How well do first-principles methods describe Hf3AlC2 MAX phase (P63/mmc)?

Lattice constant a
- calculated, r2SCAN: 3.277 Å
- measured: 3.28 Å

Lattice constant c
- calculated, r2SCAN: 19.6 Å
- measured: 19.66 Å

Density
- calculated, r2SCAN+rVV10: 10.71 g/cm³
- calculated, r2SCAN: 10.65 g/cm³
- measured: 10.65 g/cm³ (theoretical density from lattice parameters)